DFT results

| formula | symmetry | system | method | remark | result |
|---|---|---|---|---|---|
| Ti2W3Al | R-3m | - | r2SCAN | - | net magnetization 0.11 μB per atom |
| B2Ta5W4 | #127 | (101) surface | r2SCAN | - | work function φ 4.31 eV |
| Bi2Sn2O7 (bismuth tin oxide) | #19 | - | r2SCANh | without LO-TO splitting | ω_max(Γ) 747 1/cm |
| Sn4SrTe5 | #79 | - | r2SCAN+rVV10 | - | formation energy -0.61 eV per atom |
| Cu4ZnSn | F-43m | - | r2SCAN | - | formation energy 0.03 eV per atom |
| Ag3LiO6Si2 | #29 | temperature: 300 | r2SCAN+rVV10 | - | κL along c at 300 K (r2SCAN-BTE) 0.96 W/(m K) |
| Lu2UO6 | C2/c | (221) surface | r2SCAN | - | E_surf 1.05 J m-2 |
| NdRhSe3 | #11 | - | r2SCAN | - | formation energy -1.25 eV per atom |
| FSSbSeSn | #12 | - | HSE06+D3 | - | calculated band gap 1.46 eV |
| LaIr3B2 | P6/mmm | - | r2SCAN | - | median-to-maximum ratio of the plasma frequencies along the three principal axes 0.67; solar absorptivity of a planar surface 47 %; daylight transmittance at a film thickness of 10 nm 22 %; LSPR quality factor −ε′/ε″ (λ = 633 nm) 0.00; R(633 nm) 55 %; polarization-dependent reflectance difference (633 nm) 8 points |
| KTiSiO4F | Pna21 | - | r2SCAN | - | net magnetization 0.00 μB per atom |
| GeIrP | #31 | - | HSE06 | - | cell volume per atom 15.7 A^3/atom |